DFT results

formula, symmetry, system, method, calculated lowest direct bandgap [eV], experiment
Sn2SSe, Amm2, "sheet, 1 layer", DFT-PBEsol, 0.943, -
CuPt-ordered InGaSb2, -, "(11-20) facet, 4.4 Å thin film", DFT (LDA), 1.288, "bulk Ga0.5In0.5Sb (alloy, F-43m): band gap = 0.34 eV"
alpha-beryllia, -, "(11-20) facet, 8.1 Å thin film", SCAN, 6.751, "bulk BeO (P63mc): band gap = 10.59 eV (ground-state structure, not zinc-blende; at Γ)"
Sr2HfO4, Pbam, "(010) facet, 15.5 Å thin film", PBE0@PBE, 5.016, -
Ga2PAs, P3m1, "(11-20) facet, 7.8 Å thin film", DFT-PBEsol, 1.744, "GaP0.5As0.5 (alloy, F-43m): smallest direct gap = 2.04 eV (polycrystal, 1e+17 carriers per cm³, 300 K, electroreflectance)"
lithium metasilicate (Li2SiO3), Cmc21, "(110) facet, 13.7 Å thin film", DFT (LDA), 4.703, -
HZO (HfZrO4), P21/m, "(010) facet, 7.2 Å thin film", DFT (LDA), 3.528, -
3R-tungsten disulphide, -, "freestanding sheet, 2L", HSE06@PBE, 2.383, "bulk WS2 (3R, R3m): smallest direct gap = 2.06 eV (77 K, A exciton transition energy, exciton binding not added)"